{"compound": "InGa3N2As2", "space_group": "Pm", "method": "MACE-MPA-0 (machine-learned potential)", "volume [Å³/atom]": 18.4}
{"compound": "SrCaZr2O6", "space_group": "Cmmm", "method": "rigid-ion Morse (force field)", "volume [Å³/atom]": 13.7}
{"compound": "SnSi2", "space_group": "P-3m1", "method": "MACE-MPA-0 (machine-learned potential)", "volume [Å³/atom]": 24.7}
{"compound": "ScInN2", "space_group": "P4/mmm", "system": "at 1.5 GPa", "method": "r2SCAN+rVV10", "volume [Å³/atom]": 12.0}